First-principles data

formula & symmetry & case & method & remark & result \\
\hline
rutile GeO$_2$ & P4$_2$/mnm & germanium-site vanadium, charge -1, spin 1, about D2h symmetry, nucleus: Ge with 6 O at 1.84 to 1.93 Å, 2.87 Å from the atom with the most spin, mean of 2 alike & HSE06 & the isotropic part lacks core polarization & a$_{iso}$(⁷³Ge) -13.1 MHz; ⁷³Ge dipolar hyperfine constant T (A∥ = a$_{iso}$ + 2T) -0.17 MHz \\
amorphous InGaZnO_x (In/Ga/Zn molar ratio 2/1/2) & - & O atom (bonded to 1 In, 1 Ga and 1 Zn; 2.26 Å from the defect) at an O vacancy (charge +2; the missing O was bonded to 2 In, 1 Ga and 1 Zn; nearest metals Ga at 2.1 Å, Zn at 2.4 Å, In at 2.4 Å, In at 2.7 Å and Ga at 3.0 Å) & HSE06 on r²SCAN geometries & such values missed their lab check; a learned potential made the glass; includes a lasting rearrangement of the glass & oxygen-17 quadrupolar coupling C_Q 5.70 MHz \\
non-crystalline InGaZnO$_4$ & - & O atom (bonded to 1 Ga and 3 Zn; 2.94 Å from the defect) at an O vacancy with one H 2.2 Å away (charge -1; as H on metal; the missing O was bonded to 1 In, 1 Ga and 1 Zn; the metals nearest to the vacant site are In at 1.6 Å, Ga at 1.7 Å, Zn at 2.5 Å, Zn at 2.7 Å and Ga at 3.7 Å) & r2SCAN & such values missed their lab check; a learned potential made the glass; metals trap two of the electrons, and in HSE06 such forms are almost never as stable as charge +1 & oxygen-17 quadrupolar coupling C_Q -2.15 MHz; asymmetry parameter η of the electric field gradient tensor 0.06 \\
bulk GaF3 & R-3c & etch reaction GaF3(s) + CH3SH(g) → GaF2(SCH3)(g) + HF(g) & r²SCAN+rVV10 & - & overall reaction energy per atom removed 2.62 eV \\
aqueous cleavage of the Si-O bond of Si-OH at a corner of the cage Si4O6, whose other corners bear H (a cluster model of SiO2) by water & - & 3 additional explicit water molecules, pure water, associative mechanism & ωB97M-V/C-PCM//B3LYP-D4 & this method missed its lab check & ΔG$_{RC}$ relative to isolated reactants (T = 25 °C) 14.4 kJ mol⁻¹; ΔG‡(TS1) vs. separated reactants (Si–O formation, 25 °C) 36.6 kJ mol⁻¹; relative free energy ΔG of the adduct IM1 at 25 °C (separated reactants taken as zero) 30.1 kJ mol⁻¹; ΔG(IM2) relative to isolated reactants (adduct, T = 25 °C) 56.9 kJ mol⁻¹; Gibbs energy ΔG at 25 °C of the third intermediate (an adduct) referenced to infinitely separated reactants 31.4 kJ mol⁻¹; ΔG(TS4) vs. separated reactants (Si–O cleavage, 25 °C) 37.1 kJ mol⁻¹ \\
glassy LaAlO$_3$ & - & reaction Al-O + NH3 → Al-NH2 + H-O of one molecule with one Al-O bond, attack on Al with 4 O ligands, at one bond of length 1.78 Å selected for a low TS, leaving O attached to 2 Al and 2 La at 99°, 109° and 136° relative to the bond & rev-vdW-DF2 on r²SCAN+rVV10 geometries & not checked against measurements; a learned potential made the glass; other bonds change too; the search is unsure in glasses with a metal; includes a lasting rearrangement of the glass & pre-reactive complex energy relative to the separated reactants (free molecule and empty glass) 0.33 eV \\
palladium at the [1$\bar{1}$0] tilt Σ11 (332) symmetric coincidence-site-lattice grain boundary in FCC Cu & - & solute coverage of one atom per 1.20 nm² & r2SCAN & not checked against measurements & E(solute at its most stable site on either fracture surface) − E(solute on a substitutional site in bulk Cu) -0.17 eV \\
beta-Ga$_2$O$_3$ & C2/m & V$_\text{O}$-N$_\text{O}$ complex, O sites with 3 Ga ligands, mean bond length 1.91 Å, and 4 Ga ligands, mean bond length 2.01 Å, net spin moment 0 μB when the charge is +1 and 1 μB when it is 0, metastable geometry at charge +1 & HSE06 & one charge is never the lowest (negative U); such values missed their lab check & energy released on relaxing charge state +1 from the equilibrium geometry of charge state 0 to its own 1.85 eV \\
HfO$_2$ & Pca2$_1$ & Zr$_\text{Hf}$-Si$_\text{Hf}$ complex, charge -1, spin 1/2, about C1 symmetry, nucleus: Si with 3 O at 1.68 to 1.71 Å, part of the defect and with the most spin & HSE06 & the electron may be partly the host's own & integrated spin magnetization in the atom's Voronoi volume 0.601 electrons; l = 0 projected spin population in the atom's PAW sphere 0.188 electrons; net p-electron spin within the atom's projector augmented-wave sphere 0.169 electrons; d-orbital spin population in the atom's PAW sphere 0.007 electrons \\
vacant arsenic site near the boundary between the Al$_2$O$_3$ overlayer and gallium-terminated GaAs(001) & - & 1.7 Å into the GaAs from interface 1, the upper cation-terminated (001) face of GaAs against Al2O3, at a site bonded to 4 Ga, Fermi level at the VBM of GaAs, against grey As & HISS & one site in one model; includes a wider rearrangement of the stack; not converged with the cell's size; not checked against measurements & formation energy of the -1 charge state 4.61 eV \\
hydroxylated α-Al2O3(0001), with 15.3 bridging OH per nm² & - & reaction O-H* + Ni(iPr-amd)2 → O-Ni(iPr-amd)* + HiPr-amd (first ligand exchange; iPr-amd = N,N'-diisopropylacetamidinato), 1.37 nm² cell & transition-state theory on HSE06-D3(BJ)//r²SCAN+rVV10 & r2SCAN+rVV10 missed its lab check on barriers; a higher saddle may lie on the way; a spin crossing wasn't calculated; crowded by its periodic images; the products lie above the transition state & log10 of the rate coefficient in s⁻¹ for crossing the barrier out of the adsorbed state at 100 °C 7.7; log10 of the rate coefficient in s⁻¹ for crossing the barrier out of the adsorbed state at 200 °C 8.9; log10 of the rate coefficient in s⁻¹ for crossing the barrier out of the adsorbed state at 300 °C 9.6; log10 of the rate coefficient in s⁻¹ for crossing the barrier out of the adsorbed state at 400 °C 10.2 \\
lone Al adatom on an Mn-doped Al(111) surface (1/4 of top-layer sites substituted) & - & - & r²SCAN+rVV10 in VASP & not checked against measurements; the adatom is metastable, as it's lower once it enters or rearranges the surface; the adatom is partly embedded, or the surface buckles under it; the added element's arrangement is assumed & E$_a$ for hopping along the fast-diffusion direction 2.648 eV \\
Si–H bond-breaking reaction of SiH(GeH$_3$)(OH)–H, a cluster model for SiGe, with OH⁻(aq) & - & microsolvated by 3 extra waters, 1 mol/L etchant, associative route, not the most favorable path found & r²SCAN-D4/SMD//B3LYP-D4 & this method missed its lab check & activation free energy at 25 °C (largest rise from the reactants or any earlier minimum) 54.4 kJ mol⁻¹ \\
amorphous In-Ga oxide (In:Ga = 1:5) & - & O atom (bonded to 3 Ga; to 2 Ga without the defect; 3.30 Å from the defect) at interstitial H (charge -1; as a hydroxyl; nearest metals Ga at 2.3 Å, Ga at 2.5 Å, Ga at 2.6 Å, Ga at 2.7 Å and Ga at 2.9 Å) & r2SCAN & not checked against measurements; a learned potential made the glass; metals trap two of the electrons, and in HSE06 such forms are almost never as stable as charge +1; includes a lasting rearrangement of the glass; without the cell's charged background, about 0.2 eV higher per unit of positive charge; with the core hole its sign may differ & initial-state ΔBE(O 1s) vs. the O mean in the defect-free film -0.71 eV; initial-state chemical shift of the O 1s XPS binding energy from the same atom's defect-free value 0.08 eV \\
M-phase (P21/c) Hf$_{0.5}$Zr$_{0.5}$O$_2$ ($\bar{1}$11) film with 5 layers of metal ions and vacuum on both sides & - & ordering: alternating Hf/Zr planes, surface substitution: O → NH, 4 per face per cell, cell area: 44 Å² & r²SCAN+rVV10 & not checked against measurements; sensitive to the arrangement of H; the k-mesh can miss a band edge & ionisation energy I (mean of top and bottom faces) 4.73 eV; electron affinity averaged over both surfaces 0.94 eV \\
Ca-doped monoclinic HfO$_2$ (P21/c) with Ca on 6.25% of cation sites and charge-compensating vacancies on 3.12% of O sites & - & film constrained in plane to the (001) net of the polar phase, biaxially strained by +2%, own lowest-energy orientation, alloy modeled by one Hf$_{30}$Ca$_2$O$_{62}$ SQS & HSE06 on r²SCAN+rVV10 geometries & not checked against measurements & calculated energy band gap (counting any defect levels) 5.12 eV \\